{"compound": "Sb2IrCoO6", "space_group": "P4mm", "method": "rev-vdW-DF2", "ρ [g cm⁻³]": 7.784, "mean nearest-neighbor separation [Å]": 2.026, "lattice parameter a [Å]": 3.824, "lattice constant c [Å]": 8.619, "average distance from the Sb site to its 4 nearest neighbors [Å]": 2.299}
{"compound": "cubic zirconium dialuminide (ZrAl2)", "space_group": "Fd-3m", "method": "GGA-PBEsol", "polycrystalline longitudinal sound velocity [km s⁻¹]": 7.357, "S-wave velocity of the polycrystalline material [km s⁻¹]": 4.602, "Debye temperature ΘD from the average sound velocity [K]": 582.9}
{"compound": "double perovskite Gd2CoMnO6", "method": "PBE+U", "V/N [Å^3/atom]": 11.6}
{"compound": "tetragonal In2AsSb", "space_group": "P-4m2", "method": "PET-OMAD-S (machine-learned potential)", "V/N [Å^3/atom]": 24.5}
{"compound": "indium oxide chloride (InOCl)", "system": "nanosheet", "method": "optB86b-vdW", "ionization energy [eV]": 7.79}
{"compound": "orthorhombic Ba2TiSnO6", "space_group": "Amm2", "system": "uniaxial [001] strain of +1.6%", "method": "HSEsol", "calculated Eg^dir [eV]": 4.133}
{"compound": "Pt3Hg3Sn2", "space_group": "Pm", "method": "GGA-PBEsol", "average distance from the Hg site to its first coordination shell [Å]": 3.090}
{"compound": "orthorhombic SnSiO4", "space_group": "Cmmm", "system": "-0.5% isotropic strain within the (001) plane", "method": "GGA-PBEsol", "longest Si bond length in the first coordination shell [Å]": 1.868, "ε⊥ (normal to the (001) plane) [%]": 0.338}
{"compound": "GaNbC2", "space_group": "P63mc", "system": "on the lattice of GaVC2", "method": "GGA-PBE", "remark": "without LO-TO splitting", "highest phonon wavenumber at q = 0 (without LO–TO splitting) [1/cm]": 828}
{"compound": "trigonal Ga3Sb2As", "space_group": "P3m1", "method": "GGA-PBEsol", "V/N [Å^3/atom]": 26.6}
{"compound": "trigonal SnSi4C5", "space_group": "P3m1", "system": "+1% isotropic strain within the (11-20) plane", "method": "GFN1-xTB (tight binding)", "V/N [Å^3/atom]": 11.8}
{"compound": "monoclinic HfSnS2Se2", "space_group": "Pm", "system": "+1.6% isotropic strain within the (100) plane", "method": "PBE+D3(BJ)", "longest S bond length in the first coordination shell [Å]": 2.766, "ε⊥ (normal to the (100) plane) [%]": -2.572}